DFT results

amorphous InGaZnO4 (cooled at 3 K/ps), O atom (bonded to 1 In, 2 Ga and 1 Zn at 1.90 to 2.18 Å), defect-free, quenched sample 1
functional: HSE06 on r2SCAN geometries
remark: such values missed their lab check; a learned potential made the glass
quadrupole coupling C_Q of ¹⁷O: -2.58 MHz